First-principles data

formula; symmetry; functional; remark; V/N [Å^3/atom]
CoMgO2; No. 156; DFT-PBEsol; not the ground state; 11.5